DFT results

## Al3Hf in I4/mmm, stoichiometric crystal, D022 structure
r2SCAN + transition-state theory with r2SCAN vibrations results
remark: this method missed its lab check on diffusion in compounds; a lower path may exist
local Arrhenius slope −kB ∂ln D/∂(1/T) at 300 °C for net-transport, non-tracer D of Al along c: 2.36 eV
log₁₀ of the c-axis Al diffusivity for net mass transport (not the tracer diffusivity) in cm²/s at 100 °C: -33.1
log₁₀ of the c-axis Al diffusivity for net mass transport (not the tracer diffusivity) in cm²/s at 300 °C: -22.0
log₁₀ of the c-axis Al diffusivity for net mass transport (not the tracer diffusivity) in cm²/s at 400 °C: -18.9
Arrhenius pre-exponential term for net Al transport diffusivity along [001], not tracer diffusivity: 0.06 cm²/s
activation volume ΔV* of the net-transport diffusion coefficient of Al along c (not the tracer coefficient): 0.39 atomic volumes